Ca5Y (Cm) by r2SCAN -> net spin moment 0.0 μB per atom
Ga4V5 (P63/mcm) by r2SCAN -> net spin moment 0.0 μB per atom